Calculated properties

r2SCAN run on ordered In0.25Al0.75N (Pc, No. 7) finished: theoretical least direct gap = 2.90 eV
r²SCAN+rVV10 run on ScZrS2 (10-10) (P63/mmc, No. 194) finished: work function = 4.11 eV
r2SCAN run on β-Li3PO4 (120) finished: surface energy = 0.60 J/m²
r2SCAN run on LiLa2YHfTiO9 (01-1) (P-1, No. 2) finished: surface energy = 1.28 J/m²
r²SCAN+rVV10 run on IrWO5 (P-1, No. 2) finished: density = 9.58 g/cm³, energy above competing phases = 36 meV/atom, cohesive energy = 6.04 eV/atom, states at Fermi level = 0.24 per eV per atom
r2SCAN run on InGe3N3 (R-3, No. 148) finished: net moment = 0.00 μB per atom
r²SCAN+U run on CuFeRh2O5 (P-6m2, No. 187) finished: bulk modulus = 204 GPa
r²SCAN+rVV10 run on FrAcPo2 (P63/mmc, No. 194) finished: density = 7.34 g/cm³, energy above competing phases = -97 meV/atom
HSE06 run on BaCuNbS4 (I-4, No. 82) finished: theoretical least direct gap = 3.04 eV
r2SCAN run on Fe8Si (5-4-13) (R-3, No. 148) finished: surface energy = 2.57 J/m²
r2SCAN run on FeNiSb (F-43m, No. 216) finished: bulk modulus = 127 GPa
HSE06 run on BiRuO4 (P-1, No. 2) finished: energy of formation = -0.94 eV per atom